DFT results

## Ni2H in P-3m1, (10-11) surface, 9.6 Å film
DFT-PBEsol results
net magnetic moment μ: 0.18 μB per atom

## Mn$_2$FeCo$_5$Ni$_{12}$ in Pm
DFT-HSE06 results
remark: doubtful: the run may have ended in a false, metastable or unconverged electronic or spin state
net magnetic moment μ: 1.52 μB per atom

## CaFe$_2$SiP (100) in I4mm, film 7.7 angstroms in thickness
DFT-HSE06 results
net magnetic moment μ: 1.00 μB per atom

## PrCuSb$_2$ (100) in P4/nmm, film 4.3 angstroms in thickness
DFT-r2SCAN results
net magnetic moment μ: 0.64 μB per atom

## IrCo (10-11) in P-3m1, film 8.8 angstroms in thickness
HISS results
net magnetic moment μ: 1.24 μB per atom

## VO$_2$ (010) in P-1, film 5.0 angstroms in thickness
DFT-PBEsol results
net magnetic moment μ: 0.33 μB per atom

## TiMnO4 in P2/c
r2SCAN+rVV10 results
remark: not the ground state
net magnetic moment μ: 0.50 μB per atom

## CoPdNi$_2$ (110) in P4/mmm, film 3.6 angstroms in thickness
vdW-DF2 results
net magnetic moment μ: 0.89 μB per atom

## Fe4Pt4Ni in I4/mmm, (110) surface, 11.4 Å film
DFT-HSE06 results
remark: doubtful: the run may have ended in a false, metastable or unconverged electronic or spin state
net magnetic moment μ: 1.76 μB per atom

## NiVO$_4$ (110) in C2/c, film 9.0 angstroms in thickness
EV93 results
net magnetic moment μ: 0.33 μB per atom

## RaRhF$_6$ (11-20) in R-3m, film 3.8 angstroms in thickness
DFT-r2SCAN results
net magnetic moment μ: 0.12 μB per atom

## Sc$_3$RuCo$_2$Sn$_3$ (10-10) in P-62m, film 19.2 angstroms in thickness
DFT-HSE06 results
net magnetic moment μ: 0.19 μB per atom

## CrZn$_4$, thin film exposing the (110) face, thickness ≈ 13 Å, indexed as {210} in the underlying cubic cell, Ag substituted for the outermost Zn
DFT-PBEsol results
net magnetic moment μ: 0.71 μB per atom

## MnFeB3 in Cmcm
DFT (LDA) results
net magnetic moment μ: 0.69 μB per atom

## VNi$_8$ in I4/mmm
DFT-r2SCAN results
net magnetic moment μ: 0.31 μB per atom

## Fe$_{13}$Sn$_2$Ge in P4/mmm
DFT-PBEsol results
net magnetic moment μ: 1.72 μB per atom